Computed values

We ran rev-vdW-DF2 on the reaction H2O* → OH* + H* on N/Ti-terminated TiN(100) and found that its O-H distance in the transition state (breaking bond) is 1.31 Å, its magnitude of the transition state's imaginary frequency (rigid slab) is 1033 cm-1, its net Bader charge on the adsorbate in the transition state is -0.15 e and its zero-point correction to the forward barrier is -0.13 eV.

We ran HSE06 on a Si_Hf center in m-hafnia (charge -1, spin 1/2, about C1 symmetry, nucleus: O with 3 Hf at 2.05 to 2.15 Å, 2.74 Å from the atom with the most spin) and found that its isotropic ¹⁷O hyperfine coupling a is -30.0 MHz, its axial ¹⁷O hyperfine coupling b (A∥ = a + 2b) is -2.96 MHz, its quadrupole coupling eQVzz/h of ¹⁷O is -0.83 MHz, its field-gradient asymmetry η is 0.45, its net spin on the atom (in its Voronoi cell) is 0.036 electrons and its net s spin on the atom (in its PAW sphere) is 0.003 electrons.

We ran PBEsol on the perovskite phase of BaZrO3 ((001) film at +2% biaxial strain, space group Fmmm, pseudocubic axes a ≤ b, single domain at 0 K and fixed strain) (remark: not checked against measurements; its symmetry isn't settled) and found that its mean static permittivity is 101, its static permittivity normal to the film is 45.5, its static permittivity along a is 109, its static permittivity along b is 147 and its static permittivity along c is 45.5.

When the gas-phase dissociative electron attachment e⁻ + Hf(NHMe)(OMe)3 → Hf(OMe)3⁻ + NHMe is calculated with PBE0-D3(BJ)//ωB97X-D3(BJ) (remark: not checked against measurements), the thermochemical threshold energy at 0 K is 3.72 eV.

When an O atom (in Cl2OP; bonded to P, and to Cu of the surface) of reacted POCl3 (split into Cl2OP (on Cu) and Cl (on Cu)) on uncovered (111) face of copper (at a coverage of 1.14/nm²) is calculated with r2SCAN on r2SCAN+rVV10 geometries (remark: other products may be lower), the Bader charge of O (ground state) is -1.38 e, the Bader charge of O (with the core hole, counting its charge) is -0.86 e and the adsorbate's gain of Bader electrons with the core hole (which overstates the charge transfer) is 0.62.

When the gas-phase reaction cyclo[CH(CH2CH3)CH2CH2CH2CH2CH2] → cyclo[C(CH2CH3)CH2CH2CH2CH2CH] + H2 is calculated with RPBE//PBE0-D3(BJ) (remark: not checked against measurements), the reaction enthalpy at 298 K is 87.6 kJ/mol.

We ran ωB97X-D3(BJ) on gaseous Ru(chd)(CO)3⁺ (doublet, cation of: tricarbonyl(1,3-cyclohexadiene)ruthenium) and found that its shortest Ru-C distance (center to ligand) is 1.938 Å, its longest Ru-C distance (center to ligand) is 2.314 Å, its smallest C-Ru-C angle is 93 degrees, its largest C-Ru-C angle is 95 degrees, its smallest C-Ru-chd angle is 107 degrees and its largest C-Ru-chd angle is 129 degrees.

We ran optB88-vdW//r2SCAN+rVV10 on HfCl4 adsorbed on a full inhibitor layer of acetic acid (bound by AcOH + OH* → C2H3O2* + H2O; 3.4 per nm²) on amorphous WO3 with 4.1 OH/nm² (model of the native oxide on W) (cell footprint 1.46 nm²) (remark: not checked against measurements; one patch of a glass that a learned potential made) and found that its molecular adsorption energy (negative if bound) is -1.43 eV.

We ran LC-ωPBE-D3(BJ)/SMD//B3LYP-D4 on the H3PO4 pathway for Si–O cleavage of the SiO_xN_y model cluster Si(OSiH3)2(NH2)-OSiH3 in water (3 added explicit waters, c(etchant) = 1 mol/L, along the associative path) (remark: this method missed its lab check) and found that its Gibbs energy of the reactant complex relative to the separated reactants (25 °C) is 8.0 kJ/mol, its Gibbs energy of the first transition state relative to the separated reactants (Si-O forms and H transfer, 25 °C) is 37.9 kJ/mol, its Gibbs energy of the first intermediate relative to the separated reactants (adduct, 25 °C) is -24.1 kJ/mol, its Gibbs energy of the second transition state relative to the separated reactants (Si-O forms, 25 °C) is 23.1 kJ/mol, its Gibbs energy of the second intermediate relative to the separated reactants (adduct, 25 °C) is -2.8 kJ/mol and its Gibbs energy of the third transition state relative to the separated reactants (3 H transfers, 25 °C) is 15.2 kJ/mol.

We ran rev-vdW-DF2 on H adatom on Mo(321) precovered with 13.5 H atoms per nm² (1.11 nm² of surface per periodic cell) and found that its net Bader charge on the adsorbate is -0.41 e, its work function change on adsorption is -0.02 eV and its highest harmonic wavenumber of the adsorbate is 1204 cm-1.

We ran r2SCAN+rVV10 on the etch step (*Si)SiHF2 + H2O(g) → *SiH + SiHF2(OH)(g) (H2O breaking the last Si-Si back bond) on Si(111) with a monolayer of H (one on each outermost Si atom) (computational cell spanning 1.15 nm² in the surface plane) (remark: not checked against measurements) and found that its adsorption energy before reaction (negative if bound) is -0.23 eV, its reaction energy (from the separated reactants to the separated products) is -1.02 eV, its reaction energy (from the separated reactants to the adsorbed products, before desorption) is -1.18 eV and its desorption energy of the gaseous product is 0.16 eV.

We ran ωB97M-V//r2SCAN+rVV10 on bis(tert-butylimido)bis(dimethylamido)molybdenum adsorbed on a full inhibitor layer of ethanol (bound by EtOH + OH* → C2H5O* + H2O; 5.4 per nm²), less one molecule per cell, on amorphous Al2O3 with 7.2 OH/nm² (cell footprint 1.11 nm²) (remark: not checked against measurements; crowded by its periodic images; one patch of a glass that a learned potential made; the slab has a lower form) and found that its molecular adsorption energy (negative if bound) is -1.17 eV.

When bis(dimethylamino)dimethylsilane adsorbed on native copper oxide modeled as Cu2O(100) with 5.6 bridging OH nm⁻² (cell footprint 1.43 nm²) is calculated with transition-state theory on r2SCAN+rVV10 (remark: not checked against measurements), the Arrhenius activation energy of molecular desorption (250 °C) is 0.96 eV, the log10 of the prefactor of molecular desorption in s⁻¹ (250 °C) is 19.3, the log10 of the rate constant of molecular desorption in s⁻¹ (150 °C) is 7.8, the log10 of the rate constant of molecular desorption in s⁻¹ (250 °C) is 10.0, the log10 of the rate constant of molecular desorption in s⁻¹ (350 °C) is 11.5 and the log10 of the rate constant of molecular desorption in s⁻¹ (450 °C) is 12.5.

When the formation of ring-opened SiSiSi* from cyclo[SiSiSi]* on ruthenium (0001) is calculated with harmonic transition-state theory on r2SCAN+rVV10//rev-vdW-DF2 (remark: the same calculation in rev-vdW-DF2 missed its lab check on barriers; an adsorbate's atoms are at most weakly bonded to each other), the log10 of the forward rate constant in s⁻¹ (200 °C) is 7.8, the log10 of the forward rate constant in s⁻¹ (300 °C) is 8.7, the log10 of the forward rate constant in s⁻¹ (400 °C) is 9.3 and the log10 of the backward rate constant in s⁻¹ (300 °C) is 10.7.

When the gas-phase oxidative addition Ir(C2H4)Cp + H2O → IrH(C2H4)Cp(OH) is calculated with transition-state theory with Eckart tunneling on CCSD(T)//ωB97X-D3(BJ) (remark: the same calculation in ωB97M-V missed its lab check on rates; may be far slower at low pressure; its basis overbinds saddles with such heavy atoms, so the barrier is probably too low), the log10 of the rate constant in cm³ molecule⁻¹ s⁻¹ (100 °C, high-pressure limit) is -14.7, the log10 of the rate constant in cm³ molecule⁻¹ s⁻¹ (200 °C, high-pressure limit) is -14.5, the log10 of the rate constant in cm³ molecule⁻¹ s⁻¹ (300 °C, high-pressure limit) is -14.3 and the log10 of the rate constant in cm³ molecule⁻¹ s⁻¹ (400 °C, high-pressure limit) is -14.2.

When V_O with 2 added H near the a-HfO2/a-InGaZn4O7 interface (distance from interface 1 into the amorphous HfO2: 0.2 Å) is calculated with HISS (remark: one site in one model; includes a wider rearrangement of the stack; not checked against measurements), the binding energy (positive if bound) relative to 2 free H atoms (charge +1 before and after) is 3.09 eV.

When the aqueous cleavage of the Si-N bond of Si(SiH3)(NH2)2-NHSiH3 (a cluster model of silicon-rich nitride) by water (helped by H3PO4) (3 further explicit waters, etchant at 1 mol/L, associative path) is calculated with ωB97M-V/C-PCM//B3LYP-D4 (remark: this method missed its lab check; probably overstates the barrier, as another protonated group would leave first; ωB97M-V's Si-N barriers are far below those from measured etch rates), the Gibbs energy barrier at 25 °C (largest rise from the reactants or any minimum reached first, even off the path) is 63.7 kJ/mol and the log10 of the Eyring rate per bond in s⁻¹ (25 °C, 1 mol/L of etchant) is 1.6.

We ran PBEsol + Landauer transport on the fcc Ir (bottom) / fcc Al (top) interface on (111) planes (stack given from the bottom up, maximum strain 1.9%, parallel close-packed rows) (remark: the same calculation in r2SCAN missed its lab check; an idealized interface) and found that its specific resistance is 0.844 fΩ m², its mean electron reflection probability (incident from the lower Ir) is 62.8 %, its mean electron reflection probability (incident from the upper Al) is 54.3 % and its Landauer conductance per area is 0.6929 ×10¹⁵ S/m².

We ran transition-state theory on optB88-vdW//r2SCAN+rVV10 (no better than guessing on published processes) on the initial uptake of RuO4 after the inhibitor 1,2,4-triazole (100 Pa; a full layer wherever it stays) on bare TiN(100) against amorphous SiO2 terminated by 4.1 OH per nm² (gas-phase precursor at a pressure of 10 Pa) (remark: r2SCAN+rVV10 missed its lab check on sticking probabilities; first steps on ideal surfaces, not a film's selectivity; one patch of a glass that a learned potential made; the limits are for a further step that takes 1 s or no time; the slab has a lower form; this approach missed its lab check on selectivity; uptake on TiN(100) is rough) and found that its lower limit of log10 of the uptake rate on TiN(100) over that on SiO2 (150 °C) is -6.0, its lower limit of log10 of the uptake rate on TiN(100) over that on SiO2 (250 °C) is -4.7, its upper limit of log10 of the uptake rate on TiN(100) over that on SiO2 (150 °C) is 6.1 and its upper limit of log10 of the uptake rate on TiN(100) over that on SiO2 (250 °C) is 7.3.

We ran r2SCAN + harmonic transition-state theory on a Si dangling bond with two Ge back bonds and one O back bond near the interface between a HfO2/SiO2 stack and Si0.75Ge0.25(001) strained to the Si lattice constant (0.4 Å into the Si0.75Ge0.25 from interface 4, the lower (001) face of Si0.75Ge0.25 against SiO2, total charge -1, reaction: Si-H + H in a bond of the channel → bare Si + H2) (remark: one path at one site in one model; the bonds that change differ from those named; an end point may not be fully relaxed; the products have a lower arrangement; only H's modes are counted; no tunnelling; the same calculation in HSE06 missed its lab check) and found that its kinetic isotope effect on the reverse rate, hydrogen over deuterium (at 125 °C) is 3.3 and its kinetic isotope effect on the reverse rate, hydrogen over deuterium (at 400 °C) is 2.5.

We ran r2SCAN+rVV10 on a 6-atom Pt cluster on the bare ZrN(100) surface (lowest-energy 3D or upright configuration) (remark: the program warned about an electronic state) and found that its shortest Pt-Pt distance within the cluster is 2.49 Å, its shortest distance to a surface N atom is 2.02 Å, its net Bader charge on the cluster is -3.36 e, its net Hirshfeld spin moment on the cluster is 0.0 μB and its adhesion energy against the free cluster frozen in this shape (positive if bound) is 18.75 eV.

We ran scalar-relativistic MP2 on an isolated system of one neutral boron atom and one neutral argon atom (lowest electronic state found, relative to the separated-atom limit) (remark: not checked against measurements) and found that its interaction energy (0.07 Å apart) is 11574.2 eV, its interaction energy (0.1 Å apart) is 6864.0 eV, its interaction energy (0.125 Å apart) is 4838.1 eV, its interaction energy (0.15 Å apart) is 3594.1 eV, its interaction energy (0.2 Å apart) is 2191.3 eV and its interaction energy (0.25 Å apart) is 1429.8 eV.

When the gas-phase reaction AlH2F → AlH + HF is calculated with optB88-vdW//PBE0-D3(BJ) (remark: the same calculation in ωB97M-V missed its lab check on main-group barriers), the activation enthalpy at 298 K (one step) is 304.0 kJ/mol.

When an overlayer of C6H6 on the Mo/N-terminated (001) surface of β-Mo2N (1.62 nm² of surface per periodic cell) is calculated with optB88-vdW//rev-vdW-DF2 (remark: not checked against measurements; at best metastable in rev-vdW-DF2; a forced packing, past saturation), the mean adsorption energy per adsorbate (negative if bound) (3.1 per nm²) is -1.39 eV and the mean adsorption energy per adsorbate (negative if bound) (3.7 per nm²) is -0.40 eV.

We ran LAK with a full core hole on r2SCAN geometries on an O atom (neighbours Ga at 1.80 Å (which has 4 O), Zn at 1.92 Å (4 O), Zn at 1.94 Å (2 O); 2.68 Å from the defect) at an O vacancy (charge 0; the missing O was bonded to 1 Ga and 2 Zn; nearest metals Zn at 1.4 Å, Zn at 1.6 Å, Ga at 1.6 Å, Zn at 3.5 Å and Ga at 3.6 Å) in InGaZnO4 (amorphous, low density, 5.24 g/cm³) (broadening width 1 eV, energies corrected to reproduce the experimental peak in ZnO) (remark: such values missed their lab check; a learned potential made the glass) and found that its onset of the O K-edge absorption (where the cross-section reaches 0.25 Mb) is 531.86 eV, its centroid of the O K-edge absorption (over 528 to 548 eV) is 538.44 eV, its peak energy of the O K-edge absorption (1st of 2 peaks) is 533.9 eV and its peak energy of the O K-edge absorption (2nd of 2 peaks) is 536.3 eV.

We ran r²SCAN on a Ga atom (bonded to 5 O; 3.86 Å from the defect) at an O vacancy (charge 0; the missing O was bonded to 3 Ga; nearest metals Ga at 1.6 Å, Ga at 1.6 Å, Ga at 1.9 Å, Ga at 3.4 Å and Ga at 3.5 Å) in Ga2O3 in the amorphous phase (remark: not checked against measurements; a learned potential made the glass; with the core hole its sign may differ) and found that its initial-state Ga 1s binding-energy shift (relative to its element's mean in the defect-free film) is 0.55 eV and its initial-state Ga 1s binding-energy shift (relative to the same atom without the defect) is 0.34 eV.

When the reaction CoH(PF3)* → CoH* + PF3* on Co/Si-terminated CoSi(100) is calculated with rev-vdW-DF2 (remark: this method puts whole depositions too far uphill), the reaction energy (each species adsorbed separately) is 0.04 eV.

When CH2CCH* + O* → CH2CC* + OH* on Ir(211) is calculated with optB88-vdW//rev-vdW-DF2 (remark: the same calculation in rev-vdW-DF2 missed its lab check), the activation barrier from the separately adsorbed reactants is 1.81 eV.

When a C atom (bonded to 3 H and N; one of 8 alike) of intact adsorbed Hf(NMe2)4 on clean C54-TiSi2(001) (at a coverage of 0.64/nm²) is calculated with r2SCAN ΔSCF on r2SCAN+rVV10 geometries (remark: its lab check passed, but had no case like this; the thin slab distorts; the surface is metastable, as it has a lower form), the core-level C 1s binding energy (from the Fermi level, calibrated to one measured line) is 285.58 eV.

We ran r²SCAN on an O atom (bonded to 2 In and 1 Ga; 2.88 Å from the defect) at an O vacancy holding two H (charge +2; as one H on metal and a hydroxyl; the missing O was bonded to 2 In and 2 Zn; nearest metals In at 2.0 Å, Zn at 2.2 Å, In at 2.4 Å, Zn at 2.7 Å and Zn at 3.1 Å) in amorphous In-Ga-Zn-O (In:Ga:Zn = 3:1:1) (remark: not checked against measurements; a learned potential made the glass; without the cell's charged background, about 0.2 eV higher per unit of positive charge; with the core hole its sign may differ) and found that its initial-state O 1s binding-energy shift (relative to its element's mean in the defect-free film) is 0.25 eV and its initial-state O 1s binding-energy shift (relative to the same atom without the defect) is 0.18 eV.

When an O atom (bonded to 2 In and 1 Ga; 2.79 Å from the defect) at an O vacancy (charge 0; the missing O was bonded to 2 In and 1 Ga; nearest metals In at 1.6 Å, In at 1.8 Å, Ga at 2.8 Å, In at 3.2 Å and In at 3.9 Å) in amorphous In-Ga-Zn oxide (In:Ga:Zn = 4:1:1) is calculated with r²SCAN (remark: such values missed their lab check; a learned potential made the glass; includes a lasting rearrangement of the glass), the quadrupole coupling C_Q of ¹⁷O is -4.20 MHz and the field-gradient asymmetry η is 0.77.

When Ca on Si's site in β-Si3N4 [P63/m] (in the growth that favours it most, with chemical potentials relative to the elements of -2.37 eV for Ca and -1.6 eV for Si) is calculated with r2SCAN with HSE06 band edges (remark: not converged with the cell's size; not checked against measurements), the formation energy with Fermi level at valence band top (charge 0) is 6.62 eV, the formation energy with Fermi level at valence band top (charge -1) is 7.85 eV, the formation energy with Fermi level at valence band top (charge -2) is 10.05 eV and the formation energy with Fermi level in mid gap is 4.29 eV.